Simulation summary

Compound  Space group  Functional  Result
Ca3MnN3  P63/m, #176  DFT-r2SCAN  DOS effective mass md* of the conduction band 3.8 m₀; NC (300 K) 1.9e+20 per cm³; ΔE to next CB (same spin) 1.23 eV; hole effective mass 3.2 m₀; hole density-of-states effective mass 9.6 m₀; effective DOS Nv (T = 300 K) 7.5e+20 per cm³
C5H7ClN2O3S  P21/c, #14  r2SCAN+rVV10  DOS effective mass md* of the conduction band 9.3 m₀; NC (300 K) 7.1e+20 per cm³; splitting between the lowest and second-lowest conduction bands 0.00 eV; hole effective mass 28 m₀; hole density-of-states effective mass 15 m₀; effective DOS Nv (T = 300 K) 1.4e+21 per cm³
Ag2FeI4  I-42m, #121  r2SCAN+U+rVV10  DOS effective mass md* of the conduction band 6.4 m₀; NC (300 K) 4.1e+20 per cm³; ΔE to next CB (same spin) 0.11 eV; hole effective mass 2.0 m₀; hole density-of-states effective mass 6.3 m₀; effective DOS Nv (T = 300 K) 4e+20 per cm³
MgCoP2O7  P-1  r2SCAN+U  DOS effective mass md* of the conduction band 32 m₀; NC (300 K) 4.6e+21 per cm³; ΔE to next CB (same spin) 0.00 eV; hole effective mass 29 m₀; hole density-of-states effective mass 14 m₀; effective DOS Nv (T = 300 K) 1.4e+21 per cm³
HgAu2O4  I41/a  DFT-r2SCAN  DOS effective mass md* of the conduction band 0.36 m₀; NC (300 K) 5.4e+18 per cm³; splitting between the lowest and second-lowest conduction bands 0.40 eV; hole effective mass 1.9 m₀; hole density-of-states effective mass 2.0 m₀; effective DOS Nv (T = 300 K) 6.9e+19 per cm³
Rb2KSn2Cl7  C2/m, #12  r2SCAN+rVV10  DOS effective mass md* of the conduction band 2.2 m₀; NC (300 K) 8.3e+19 per cm³; splitting between the lowest and second-lowest conduction bands 0.04 eV; hole effective mass 1.3 m₀; hole density-of-states effective mass 1.6 m₀; effective DOS Nv (T = 300 K) 5.2e+19 per cm³
Rb2VCl5  Fmm2  r2SCAN+U+rVV10  DOS effective mass md* of the conduction band 22 m₀; NC (300 K) 2.6e+21 per cm³; ΔE to next CB (same spin) 0.42 eV; hole effective mass 11 m₀; hole density-of-states effective mass 8.1 m₀; effective DOS Nv (T = 300 K) 5.8e+20 per cm³
Ni2VO3(PO4)  Cm  r2SCAN+U  DOS effective mass md* of the conduction band 8.3 m₀; NC (300 K) 6e+20 per cm³; ΔE to next CB (same spin) 0.02 eV; hole effective mass 2.9 m₀; hole density-of-states effective mass 4.4 m₀; effective DOS Nv (T = 300 K) 2.3e+20 per cm³
C9H10Br2O  P-1, #2  r2SCAN+rVV10  DOS effective mass md* of the conduction band 1.6 m₀; NC (300 K) 5e+19 per cm³; splitting between the lowest and second-lowest conduction bands 0.19 eV; hole effective mass 3.4 m₀; hole density-of-states effective mass 3.8 m₀; effective DOS Nv (T = 300 K) 1.9e+20 per cm³
FrCaP  P4/nmm, #129  r2SCAN+rVV10  DOS effective mass md* of the conduction band 0.62 m₀; NC (300 K) 1.2e+19 per cm³; splitting between the lowest and second-lowest conduction bands 0.03 eV; hole effective mass 1.4 m₀; hole density-of-states effective mass 5.2 m₀; effective DOS Nv (T = 300 K) 3e+20 per cm³
MgMn2(PO4)2  P1  r2SCAN+U  DOS effective mass md* of the conduction band 0.39 m₀; NC (300 K) 6.2e+18 per cm³; ΔE to next CB (same spin) 1.19 eV; spin splitting between the conduction band edges 0.03 eV; hole effective mass 10 m₀; hole density-of-states effective mass 8.9 m₀
AgF3  Pnma, #62  DFT-r2SCAN  DOS effective mass md* of the conduction band 4.5 m₀; NC (300 K) 2.4e+20 per cm³; ΔE to next CB (same spin) 0.00 eV; hole effective mass 0.60 m₀; hole density-of-states effective mass 3.5 m₀; effective DOS Nv (T = 300 K) 1.7e+20 per cm³
BaIn2P2  P2/m, #10  r2SCAN+rVV10  DOS effective mass md* of the conduction band 0.27 m₀; NC (300 K) 3.5e+18 per cm³; splitting between the lowest and second-lowest conduction bands 0.04 eV; hole effective mass 0.45 m₀; hole density-of-states effective mass 0.61 m₀; effective DOS Nv (T = 300 K) 1.2e+19 per cm³
C4H8Br4O2Sn  Pbcn, #60  r2SCAN+rVV10  DOS effective mass md* of the conduction band 1.1 m₀; NC (300 K) 2.9e+19 per cm³; splitting between the lowest and second-lowest conduction bands 0.00 eV; hole effective mass 4.3 m₀; hole density-of-states effective mass 9.4 m₀; effective DOS Nv (T = 300 K) 7.3e+20 per cm³
K4Tb3ErS8  R-3m, #166  r2SCAN+rVV10  DOS effective mass md* of the conduction band 1.1 m₀; NC (300 K) 2.9e+19 per cm³; splitting between the lowest and second-lowest conduction bands 0.01 eV; hole effective mass 0.84 m₀; hole density-of-states effective mass 1.7 m₀; effective DOS Nv (T = 300 K) 5.4e+19 per cm³
Pb2CuNpS5  Cmc21  DFT-r2SCAN  DOS effective mass md* of the conduction band 4.1 m₀; NC (300 K) 2.1e+20 per cm³; ΔE to next CB (same spin) 0.00 eV; spin splitting between the conduction band edges 1.07 eV; hole effective mass 1.4 m₀; hole density-of-states effective mass 1.4 m₀